| crystal | symmetry | functional | avg. NN distance at the Lu site (6 neighbors) [Å] |
|---|---|---|---|
| LuWN₃ (lutetium tungsten nitride) | P2₁/m, monoclinic | DFT-PBEsol | 2.305 |
| Rb₂InLuS₄ (rubidium indium lutetium sulfide) | P2/m, monoclinic | DFT-r2SCAN | 2.709 |
| Y₅LuN₆ (yttrium lutetium nitride) | C2/m, monoclinic | DFT-r2SCAN | 2.409 |